Relaxed structures from a DFT study of SiH3 adsorbed on Si-terminated CoSi2(111) precovered with 1.3 iPr-amd per nm²

They can include metastable forms and reference structures, such as a clean host or a free molecule. Learned potentials proposed many of the starting structures, and made any amorphous part.

A slab (C16Co48H37N4Si97), relaxed in rev-vdW-DF2 with the first 72 atoms held:
202
Lattice="13.1029 0 0 -6.5515 11.3475 0 0 0 27.5" pbc="T T F"
Si 4.368 0 6
Si 10.919 0 6
Si 1.092 1.891 6
Si 7.643 1.891 6
Si -2.184 3.783 6
Si 4.368 3.783 6
Si 1.092 5.674 6
Si 7.643 5.674 6
Si -2.184 7.565 6
Si 4.368 7.565 6
Si -5.46 9.456 6
Si 1.092 9.456 6
Co 2.184 0 6.772
Co 8.735 0 6.772
Co -1.092 1.891 6.772
Co 5.46 1.891 6.772
Co 2.184 3.783 6.772
Co 8.735 3.783 6.772
Co -1.092 5.674 6.772
Co 5.459 5.674 6.772
Co -4.368 7.565 6.772
Co 2.184 7.565 6.772
Co -1.092 9.456 6.772
Co 5.459 9.456 6.772
Si 0 0 7.544
Si 6.551 0 7.544
Si 3.276 1.891 7.544
Si 9.827 1.891 7.544
Si 0 3.783 7.544
Si 6.551 3.783 7.544
Si -3.276 5.674 7.544
Si 3.276 5.674 7.544
Si 0 7.565 7.544
Si 6.551 7.565 7.544
Si -3.276 9.456 7.544
Si 3.276 9.456 7.544
Si 2.184 0 9.088
Si 8.735 0 9.088
Si -1.092 1.891 9.088
Si 5.46 1.891 9.088
Si 2.184 3.783 9.088
Si 8.735 3.783 9.088
Si -1.092 5.674 9.088
Si 5.459 5.674 9.088
Si -4.368 7.565 9.088
Si 2.184 7.565 9.088
Si -1.092 9.456 9.088
Si 5.459 9.456 9.088
Co 0 0 9.861
Co 6.551 0 9.861
Co 3.276 1.891 9.861
Co 9.827 1.891 9.861
Co 0 3.783 9.861
Co 6.551 3.783 9.861
Co -3.276 5.674 9.861
Co 3.276 5.674 9.861
Co 0 7.565 9.861
Co 6.551 7.565 9.861
Co -3.276 9.456 9.861
Co 3.276 9.456 9.861
Si 4.368 0 10.633
Si 10.919 0 10.633
Si 1.092 1.891 10.633
Si 7.643 1.891 10.633
Si -2.184 3.783 10.633
Si 4.368 3.783 10.633
Si 1.092 5.674 10.633
Si 7.643 5.674 10.633
Si -2.184 7.565 10.633
Si 4.368 7.565 10.633
Si -5.46 9.456 10.633
Si 1.092 9.456 10.633
Si 0.007 0.007 12.189
Si 3.27 1.903 12.178
Si 9.829 1.889 12.179
Si 0.004 3.789 12.182
Si 6.547 3.791 12.191
Si -3.283 5.686 12.177
Si 3.271 5.667 12.18
Si -0.006 7.564 12.191
Si 6.561 7.567 12.179
Si -3.281 9.454 12.181
Si 3.28 9.456 12.178
Si 0.005 11.345 12.179
Co 4.363 0.006 12.913
Co 7.651 1.882 12.94
Co -2.187 3.791 12.914
Co 4.374 7.559 12.911
Co -5.452 9.457 12.95
Co 1.104 9.458 12.94
Co 4.366 11.344 12.941
Co 1.097 1.912 12.955
Co 4.349 3.789 12.972
Co 1.091 5.668 12.951
Co 7.647 5.695 12.969
Co -2.2 7.571 12.954
Si 2.187 0.015 13.709
Si 5.459 1.897 13.678
Si 12.009 1.892 13.692
Si 8.73 3.788 13.679
Si -1.103 5.678 13.709
Si 5.462 5.674 13.719
Si 2.188 7.556 13.705
Si -1.086 9.459 13.689
Si 5.467 9.451 13.706
Si 2.189 11.341 13.748
Si 2.176 3.791 13.787
Si -4.368 7.576 13.783
Si 4.384 0.006 15.197
Si 7.667 1.851 15.247
Si 10.902 3.773 15.197
Si 4.369 7.558 15.18
Si 1.13 9.441 15.246
Si 4.36 11.308 15.247
Si 1.093 1.912 15.267
Si 4.333 3.781 15.288
Si 1.075 5.674 15.255
Si 7.656 5.702 15.286
Si -2.205 7.572 15.268
Si -5.455 9.47 15.252
Co 2.202 0.031 16.019
Co 5.473 1.871 15.961
Co 11.989 1.856 15.992
Co 8.741 3.762 15.964
Co -1.132 5.673 16.017
Co 5.459 5.667 16.041
Co 2.199 7.526 16.019
Co 5.48 9.421 16.019
Co -1.051 9.455 15.989
Co 2.131 3.799 16.175
Co -4.361 7.618 16.17
Co 2.206 11.31 16.161
Si 6.527 0 16.649
Si -0.127 3.757 16.6
Si 6.559 3.765 16.617
Si -3.19 9.55 16.6
Si 0.004 -0.001 16.656
Si 3.283 1.897 16.724
Si 9.838 1.916 16.654
Si 9.817 5.672 16.724
Si 6.475 7.531 16.747
Si -0.004 7.56 16.655
Si 3.324 9.37 16.659
Si 3.342 5.721 16.752
N 2.643 4.542 18.07
N 7.84 7.546 18.068
H 0.826 5.522 18.2
H -5.203 9.608 18.195
N 3.602 2.44 18.51
N 9.185 5.669 18.51
Si 2.298 11.157 18.495
H 4.092 0.472 18.759
C 3.487 3.703 18.839
H 10.639 4.253 18.759
C 8.147 6.397 18.837
C 1.547 5.146 18.945
C 7.864 8.798 18.941
H 1.616 9.944 19.091
H 3.693 11.145 19.085
H 8.195 0.946 19.227
H 6.191 1.92 19.224
H 0.621 3.174 19.165
H 8.339 3.17 19.25
H -3.07 8.611 19.165
H 2.59 7.047 19.259
H 5.695 8.844 19.254
C 4.095 1.361 19.418
C 9.875 4.704 19.419
C 0.858 4.063 19.771
C 1.931 6.356 19.805
C -3.959 8.856 19.768
C 6.623 9.073 19.798
H 4.275 5.393 19.87
H 6.297 6.576 19.883
C 5.512 1.492 19.974
C 9.052 3.552 19.992
H 5.237 3.91 20.037
C 4.22 4.309 19.998
H 7.073 4.985 20.014
C 7.256 6.063 19.995
H 1.007 6.916 20.024
H 6.598 10.155 20.012
H 2.065 0.932 20.094
H -1.827 6.245 20.071
H 5.885 0.483 20.204
H 9.738 2.726 20.23
H -0.085 4.463 20.164
H -3.833 9.874 20.157
C 3.058 1.138 20.52
C -2.505 5.498 20.509
H 1.468 3.748 20.631
H -3.994 8.175 20.633
H 2.386 6.083 20.767
H 6.633 8.548 20.764
H 5.56 2.081 20.901
H 8.521 3.818 20.918
H 3.735 4.094 20.964
H 7.696 6.348 20.965
H 3.367 0.282 21.139
H -1.92 4.806 21.133
H 2.982 2.01 21.185
H -3.215 6.013 21.171

A slab (C16Co48H37N4Si97), relaxed in rev-vdW-DF2 with the first 72 atoms held:
202
Lattice="13.1029 0 0 -6.5515 11.3475 0 0 0 27.5" pbc="T T F"
Si 4.368 0 6
Si 10.919 0 6
Si 1.092 1.891 6
Si 7.643 1.891 6
Si -2.184 3.783 6
Si 4.368 3.783 6
Si 1.092 5.674 6
Si 7.643 5.674 6
Si -2.184 7.565 6
Si 4.368 7.565 6
Si -5.46 9.456 6
Si 1.092 9.456 6
Co 2.184 0 6.772
Co 8.735 0 6.772
Co -1.092 1.891 6.772
Co 5.46 1.891 6.772
Co 2.184 3.783 6.772
Co 8.735 3.783 6.772
Co -1.092 5.674 6.772
Co 5.459 5.674 6.772
Co -4.368 7.565 6.772
Co 2.184 7.565 6.772
Co -1.092 9.456 6.772
Co 5.459 9.456 6.772
Si 0 0 7.544
Si 6.551 0 7.544
Si 3.276 1.891 7.544
Si 9.827 1.891 7.544
Si 0 3.783 7.544
Si 6.551 3.783 7.544
Si -3.276 5.674 7.544
Si 3.276 5.674 7.544
Si 0 7.565 7.544
Si 6.551 7.565 7.544
Si -3.276 9.456 7.544
Si 3.276 9.456 7.544
Si 2.184 0 9.088
Si 8.735 0 9.088
Si -1.092 1.891 9.088
Si 5.46 1.891 9.088
Si 2.184 3.783 9.088
Si 8.735 3.783 9.088
Si -1.092 5.674 9.088
Si 5.459 5.674 9.088
Si -4.368 7.565 9.088
Si 2.184 7.565 9.088
Si -1.092 9.456 9.088
Si 5.459 9.456 9.088
Co 0 0 9.861
Co 6.551 0 9.861
Co 3.276 1.891 9.861
Co 9.827 1.891 9.861
Co 0 3.783 9.861
Co 6.551 3.783 9.861
Co -3.276 5.674 9.861
Co 3.276 5.674 9.861
Co 0 7.565 9.861
Co 6.551 7.565 9.861
Co -3.276 9.456 9.861
Co 3.276 9.456 9.861
Si 4.368 0 10.633
Si 10.919 0 10.633
Si 1.092 1.891 10.633
Si 7.643 1.891 10.633
Si -2.184 3.783 10.633
Si 4.368 3.783 10.633
Si 1.092 5.674 10.633
Si 7.643 5.674 10.633
Si -2.184 7.565 10.633
Si 4.368 7.565 10.633
Si -5.46 9.456 10.633
Si 1.092 9.456 10.633
Si 13.097 0.003 12.181
Si 3.291 1.892 12.186
Si 9.838 1.895 12.176
Si 0.009 3.789 12.177
Si 6.558 3.779 12.184
Si -3.283 5.705 12.187
Si 3.284 5.67 12.181
Si 0 7.589 12.184
Si 6.539 7.556 12.179
Si 3.265 9.439 12.192
Si -3.276 9.461 12.18
Si 0.002 11.341 12.18
Co 1.103 1.895 12.923
Co 7.661 1.878 12.924
Co -2.179 3.8 12.914
Co 4.38 3.788 12.949
Co 1.099 5.69 12.922
Co 7.638 9.449 12.92
Co -2.174 11.337 12.948
Co 4.358 11.345 12.933
Co 7.625 5.676 12.953
Co 4.363 7.543 12.969
Co -2.18 7.599 12.973
Co 1.08 9.469 12.983
Si -1.086 1.895 13.688
Si 5.474 1.888 13.696
Si 2.188 3.792 13.703
Si 8.742 3.789 13.682
Si -1.091 5.693 13.671
Si 2.172 7.569 13.737
Si 8.723 7.569 13.717
Si 5.449 9.447 13.683
Si -4.369 11.343 13.696
Si 2.194 11.341 13.744
Si 5.46 5.665 13.782
Si -1.089 9.467 13.801
Si 10.929 0.007 15.234
Si 1.098 1.896 15.228
Si 7.69 1.875 15.206
Si -2.154 3.799 15.203
Si 4.352 3.78 15.247
Si 1.06 5.674 15.217
Si 7.604 9.457 15.213
Si -2.207 11.345 15.245
Si 7.619 5.68 15.27
Si 4.367 7.515 15.28
Si -2.188 7.603 15.287
Si 1.074 9.465 15.304
Co -1.079 1.894 15.991
Co 5.472 1.885 15.993
Co 2.188 3.801 16.016
Co 8.763 3.778 15.98
Co -1.097 5.683 15.951
Co 8.705 7.571 16.029
Co 5.447 9.45 15.969
Co -4.37 11.327 16.005
Co 2.156 7.56 16.055
Co 8.772 0.011 16.154
Co 5.457 5.619 16.175
Co -1.093 9.514 16.204
Si 0.002 0 16.645
Si 6.593 0.079 16.622
Si 3.26 1.889 16.636
Si 9.882 1.956 16.645
Si 6.634 3.705 16.577
Si 9.819 5.675 16.634
Si 3.293 9.413 16.635
Si -0.002 3.789 16.654
Si 3.181 5.694 16.743
Si -3.377 9.426 16.712
Si -0.018 7.571 16.761
Si 6.548 7.557 16.755
N 4.539 5.672 18.057
N -2.075 9.419 18.08
H 4.591 3.607 18.189
H 4.544 0.131 18.272
Si 8.911 0.121 18.48
N -0.765 7.505 18.518
N 5.876 7.545 18.543
H 0.643 6.059 18.811
C 4.805 6.841 18.82
C -1.814 8.234 18.815
C 4.583 4.422 18.933
H 7.381 8.867 18.902
H 10.287 0.378 19.041
H -1.666 4.92 18.989
C -2.142 10.652 18.989
H 8.055 1.174 19.146
H 6.755 4.609 19.138
H 5.18 10.167 19.055
H -4.335 10.728 19.053
H 1.958 10.188 19.194
H 2.422 4.334 19.263
C -0.181 6.468 19.426
C 6.517 8.506 19.492
H -0.037 10.394 19.493
H -3.156 6.808 19.625
C 5.873 4.348 19.744
H 3.541 8.305 19.711
C -3.471 10.914 19.708
C 3.358 4.173 19.819
C -1.06 5.281 19.831
H 2.903 6.655 19.754
H -3.662 8.487 19.841
C 3.811 7.249 19.863
C -2.801 7.822 19.862
C 5.715 9.736 19.909
H 3.048 0.639 19.963
C -0.983 10.672 19.974
H 3.374 3.111 20.116
H 6.015 3.317 20.105
H -0.394 4.456 20.132
H 1.063 8.012 20.342
H 6.42 10.498 20.276
H 5.686 0.341 20.38
H 7.648 6.871 20.404
H 5.841 5.013 20.622
C 0.431 7.165 20.645
H -3.572 10.352 20.649
H 3.36 4.77 20.743
H -1.714 5.505 20.684
C 7.048 7.739 20.706
H 5 9.53 20.717
H -1.156 9.991 20.823
H 4.188 7.138 20.893
H -2.38 7.81 20.878
H 1.043 6.444 21.207
H 6.228 7.389 21.349
H -0.344 7.54 21.329
H 7.672 8.41 21.315

A slab (C16Co48H37N4Si97), relaxed in rev-vdW-DF2 with the first 72 atoms held:
202
Lattice="13.1029 0 0 -6.5515 11.3475 0 0 0 27.5" pbc="T T F"
Si 4.368 0 6
Si 10.919 0 6
Si 1.092 1.891 6
Si 7.643 1.891 6
Si -2.184 3.783 6
Si 4.368 3.783 6
Si 1.092 5.674 6
Si 7.643 5.674 6
Si -2.184 7.565 6
Si 4.368 7.565 6
Si -5.46 9.456 6
Si 1.092 9.456 6
Co 2.184 0 6.772
Co 8.735 0 6.772
Co -1.092 1.891 6.772
Co 5.46 1.891 6.772
Co 2.184 3.783 6.772
Co 8.735 3.783 6.772
Co -1.092 5.674 6.772
Co 5.459 5.674 6.772
Co -4.368 7.565 6.772
Co 2.184 7.565 6.772
Co -1.092 9.456 6.772
Co 5.459 9.456 6.772
Si 0 0 7.544
Si 6.551 0 7.544
Si 3.276 1.891 7.544
Si 9.827 1.891 7.544
Si 0 3.783 7.544
Si 6.551 3.783 7.544
Si -3.276 5.674 7.544
Si 3.276 5.674 7.544
Si 0 7.565 7.544
Si 6.551 7.565 7.544
Si -3.276 9.456 7.544
Si 3.276 9.456 7.544
Si 2.184 0 9.088
Si 8.735 0 9.088
Si -1.092 1.891 9.088
Si 5.46 1.891 9.088
Si 2.184 3.783 9.088
Si 8.735 3.783 9.088
Si -1.092 5.674 9.088
Si 5.459 5.674 9.088
Si -4.368 7.565 9.088
Si 2.184 7.565 9.088
Si -1.092 9.456 9.088
Si 5.459 9.456 9.088
Co 0 0 9.861
Co 6.551 0 9.861
Co 3.276 1.891 9.861
Co 9.827 1.891 9.861
Co 0 3.783 9.861
Co 6.551 3.783 9.861
Co -3.276 5.674 9.861
Co 3.276 5.674 9.861
Co 0 7.565 9.861
Co 6.551 7.565 9.861
Co -3.276 9.456 9.861
Co 3.276 9.456 9.861
Si 4.368 0 10.633
Si 10.919 0 10.633
Si 1.092 1.891 10.633
Si 7.643 1.891 10.633
Si -2.184 3.783 10.633
Si 4.368 3.783 10.633
Si 1.092 5.674 10.633
Si 7.643 5.674 10.633
Si -2.184 7.565 10.633
Si 4.368 7.565 10.633
Si -5.46 9.456 10.633
Si 1.092 9.456 10.633
Si 13.073 0.01 12.181
Si 3.282 1.903 12.175
Si 9.821 1.889 12.168
Si 0.013 3.762 12.184
Si 6.572 3.758 12.183
Si 3.28 5.673 12.174
Si 9.82 5.674 12.178
Si 0.019 7.591 12.182
Si 6.566 7.589 12.181
Si 3.276 9.447 12.175
Si -3.273 9.464 12.172
Si -0.026 11.345 12.183
Co 4.384 3.794 12.942
Co 10.917 3.779 12.926
Co 1.091 5.678 12.914
Co 7.63 5.678 12.936
Co -2.172 7.569 12.909
Co 4.381 7.552 12.933
Co 4.33 0.004 12.974
Co 1.11 1.864 12.97
Co 7.658 1.85 12.972
Co -5.444 9.499 12.959
Co 1.11 9.489 12.972
Co 4.322 11.345 12.961
Si 5.457 1.894 13.686
Si 12.002 1.89 13.67
Si 2.192 3.787 13.683
Si 8.736 3.778 13.679
Si -1.087 5.673 13.686
Si 5.473 5.676 13.744
Si -4.359 7.571 13.671
Si 2.191 7.561 13.697
Si -1.093 9.46 13.696
Si 5.456 9.459 13.672
Si 2.182 0.018 13.821
Si 2.178 11.344 13.826
Si -2.176 3.805 15.24
Si 1.084 5.676 15.208
Si 7.645 5.683 15.241
Si -2.159 7.544 15.197
Si 4.387 7.532 15.223
Si 4.297 0.019 15.29
Si 10.85 0.025 15.274
Si 1.131 1.878 15.298
Si 7.692 1.859 15.29
Si 4.391 3.817 15.256
Si -5.423 9.516 15.253
Si 1.11 9.467 15.279
Co -1.086 1.911 15.941
Co 5.464 1.905 15.963
Co 2.204 3.788 15.966
Co 8.741 3.793 15.959
Co -1.083 5.683 16.001
Co -4.36 7.585 15.957
Co 2.191 7.562 16.002
Co -1.077 9.46 15.993
Co 5.467 9.47 15.952
Co 5.477 5.694 16.17
Co -4.379 11.341 16.397
Co 2.188 11.337 16.412
Si 6.45 0.025 16.597
Si 12.995 0.032 16.585
Si 6.586 3.745 16.627
Si 0.023 3.802 16.636
Si -3.274 5.698 16.645
Si 6.598 7.642 16.632
Si -3.198 9.365 16.619
Si 3.355 9.363 16.611
Si 3.224 5.667 16.653
Si -0.002 7.551 16.68
Si 3.308 1.95 16.783
Si 9.873 1.954 16.759
H -5.417 9.455 18.203
H 1.131 9.515 18.229
H 10.838 3.7 18.375
Si 5.697 6.101 18.358
H 6.505 7.526 18.402
N -4.412 11.217 18.447
H 4.259 3.644 18.462
N 2.118 11.296 18.452
N 3.313 1.851 18.599
N 9.842 1.934 18.57
C -5.089 10.042 19.075
C 1.463 10.114 19.092
C 2.746 0.78 19.199
C 9.193 0.922 19.19
C 10.519 3.08 19.233
H 6.062 11.014 19.198
H -0.648 2.1 19.285
C 3.917 3.009 19.303
H 6.679 5.407 19.261
H 4.588 6.578 19.257
H 3.394 9.117 19.336
H -0.479 11.09 19.302
H 2.043 4.093 19.386
H -3.175 9.031 19.414
H 5.886 2.119 19.459
H 8.645 4.142 19.518
H -4.608 8.08 19.835
C 6.717 10.385 19.822
H 1.996 8.181 19.891
C -4.176 9.092 19.87
C 2.427 9.195 19.858
C 0.174 10.41 19.872
C -1.286 2.699 19.952
H 6.172 9.449 20.025
H -0.376 9.463 19.997
C 5.186 2.679 20.098
C 2.887 3.861 20.055
C 9.592 3.983 20.054
H -0.737 3.621 20.205
H 10.075 4.965 20.176
H 5.678 3.619 20.393
H 3.351 4.812 20.358
C 2.898 0.616 20.692
C 9.035 0.981 20.688
H -6.233 10.9 20.781
H 3.824 0.057 20.897
H 8.142 1.578 20.934
H 11.661 2.139 20.886
H -4.062 9.372 20.926
H 2.622 9.51 20.893
H 0.345 10.841 20.868
H 4.999 2.102 21.012
H 2.491 3.383 20.962
H 2.069 0.064 21.131
H 9.374 3.592 21.057
H 2.363 11.341 21.129
H 9.896 1.461 21.158
H 2.969 1.579 21.197

A slab (C16Co48H37N4Si97), relaxed in rev-vdW-DF2 with the first 72 atoms held:
202
Lattice="13.1029 0 0 -6.5515 11.3475 0 0 0 27.5" pbc="T T F"
Si 4.368 0 6
Si 10.919 0 6
Si 1.092 1.891 6
Si 7.643 1.891 6
Si -2.184 3.783 6
Si 4.368 3.783 6
Si 1.092 5.674 6
Si 7.643 5.674 6
Si -2.184 7.565 6
Si 4.368 7.565 6
Si -5.46 9.456 6
Si 1.092 9.456 6
Co 2.184 0 6.772
Co 8.735 0 6.772
Co -1.092 1.891 6.772
Co 5.46 1.891 6.772
Co 2.184 3.783 6.772
Co 8.735 3.783 6.772
Co -1.092 5.674 6.772
Co 5.459 5.674 6.772
Co -4.368 7.565 6.772
Co 2.184 7.565 6.772
Co -1.092 9.456 6.772
Co 5.459 9.456 6.772
Si 0 0 7.544
Si 6.551 0 7.544
Si 3.276 1.891 7.544
Si 9.827 1.891 7.544
Si 0 3.783 7.544
Si 6.551 3.783 7.544
Si -3.276 5.674 7.544
Si 3.276 5.674 7.544
Si 0 7.565 7.544
Si 6.551 7.565 7.544
Si -3.276 9.456 7.544
Si 3.276 9.456 7.544
Si 2.184 0 9.088
Si 8.735 0 9.088
Si -1.092 1.891 9.088
Si 5.46 1.891 9.088
Si 2.184 3.783 9.088
Si 8.735 3.783 9.088
Si -1.092 5.674 9.088
Si 5.459 5.674 9.088
Si -4.368 7.565 9.088
Si 2.184 7.565 9.088
Si -1.092 9.456 9.088
Si 5.459 9.456 9.088
Co 0 0 9.861
Co 6.551 0 9.861
Co 3.276 1.891 9.861
Co 9.827 1.891 9.861
Co 0 3.783 9.861
Co 6.551 3.783 9.861
Co -3.276 5.674 9.861
Co 3.276 5.674 9.861
Co 0 7.565 9.861
Co 6.551 7.565 9.861
Co -3.276 9.456 9.861
Co 3.276 9.456 9.861
Si 4.368 0 10.633
Si 10.919 0 10.633
Si 1.092 1.891 10.633
Si 7.643 1.891 10.633
Si -2.184 3.783 10.633
Si 4.368 3.783 10.633
Si 1.092 5.674 10.633
Si 7.643 5.674 10.633
Si -2.184 7.565 10.633
Si 4.368 7.565 10.633
Si -5.46 9.456 10.633
Si 1.092 9.456 10.633
Si 3.271 1.901 12.181
Si 9.824 1.885 12.176
Si 0.011 3.784 12.18
Si 6.542 3.793 12.19
Si -3.28 5.684 12.18
Si 3.278 5.67 12.18
Si 0.003 7.569 12.189
Si 6.563 7.566 12.181
Si -3.28 9.455 12.18
Si 3.275 9.453 12.18
Si -6.537 11.344 12.19
Si -0.002 11.345 12.18
Co 4.357 0.005 12.918
Co 7.642 1.885 12.935
Co 10.918 3.781 12.9
Co 1.103 5.67 12.946
Co -2.192 7.572 12.946
Co 4.378 7.558 12.918
Co 1.097 9.464 12.945
Co 4.363 11.343 12.935
Co 1.103 1.905 12.956
Co 4.35 3.792 12.975
Co 7.65 5.69 12.956
Co -5.442 9.445 12.975
Si 2.186 0.011 13.729
Si 8.736 0 13.744
Si -1.088 1.886 13.682
Si 5.454 1.898 13.691
Si 8.729 3.783 13.683
Si -1.092 5.673 13.681
Si 5.468 5.681 13.729
Si 2.192 7.566 13.707
Si -1.095 9.464 13.707
Si 5.468 9.455 13.692
Si 2.179 3.786 13.788
Si -4.361 7.562 13.788
Si 4.369 0.024 15.203
Si 7.636 1.86 15.239
Si 10.907 3.761 15.165
Si 1.105 5.684 15.244
Si -2.181 7.581 15.244
Si 4.388 7.578 15.203
Si 4.346 11.325 15.239
Si 1.108 1.902 15.276
Si 4.333 3.797 15.295
Si 7.646 5.692 15.276
Si -5.428 9.433 15.296
Si 1.1 9.47 15.253
Co 2.201 0.007 16.049
Co 5.452 1.89 15.979
Co 11.993 1.859 15.98
Co 8.718 3.75 15.98
Co -1.093 5.671 15.972
Co 5.458 5.691 16.049
Co 2.201 7.558 16.022
Co 5.463 9.448 15.98
Co -1.106 9.468 16.022
Co 2.132 3.806 16.177
Co -4.32 7.532 16.177
Co 2.181 11.341 16.152
Si 9.852 1.933 16.644
Si -0.122 3.751 16.589
Si 9.862 5.551 16.59
Si 0.006 7.575 16.615
Si 6.502 0.008 16.659
Si 6.548 3.784 16.652
Si 3.336 5.74 16.747
Si 3.308 9.417 16.659
Si -3.248 9.542 16.748
Si -6.548 11.344 16.652
Si 3.264 1.896 16.759
Si 6.563 7.555 16.759
N 2.618 4.578 18.062
N -3.896 8.338 18.062
H 0.811 5.577 18.178
H -2.127 7.272 18.179
Si 8.787 0.087 18.481
N 3.564 2.481 18.549
N 6.919 8.105 18.549
C 3.477 3.756 18.836
C 8.066 8.67 18.836
H 4.017 0.523 18.891
C 1.519 5.191 18.93
H 5 7.51 18.892
C -2.816 7.693 18.931
H 10.169 0.146 19.075
H 8.151 1.315 19.076
H 6.164 1.949 19.194
H 0.573 3.23 19.166
H 9.065 5.891 19.166
H 2.55 7.099 19.235
H -1.68 9.54 19.236
H 5.15 10.083 19.198
H 1.567 10.28 19.205
C 4.067 1.446 19.499
C 5.772 8.018 19.501
C 0.805 4.128 19.76
H 5.34 4.109 19.799
H 4.229 5.486 19.815
C 1.917 6.393 19.793
C -3.378 6.542 19.761
C -1.976 8.639 19.795
H -3.921 10.191 19.811
H -5.671 10.455 19.804
C 4.288 4.403 19.915
C -4.885 9.696 19.916
C 5.506 1.581 19.991
H 0.994 6.938 20.049
C 5.164 9.329 19.994
H -0.149 4.539 20.125
H -2.545 5.922 20.127
H -1.042 8.113 20.053
H 5.873 0.583 20.276
H 2.05 1.187 20.301
H 6.563 6.144 20.3
H 4.117 9.143 20.279
H 1.399 3.827 20.637
H -3.938 6.904 20.637
C 3.079 1.317 20.662
H 2.401 6.111 20.739
C 6.159 7.098 20.662
H -2.464 8.919 20.739
H 5.597 2.232 20.872
H 3.965 4.121 20.93
H -4.96 9.273 20.931
H 5.68 9.734 20.875
H 3.355 0.448 21.279
H 3.111 2.201 21.313
H 5.271 6.899 21.281
H 6.909 7.57 21.313
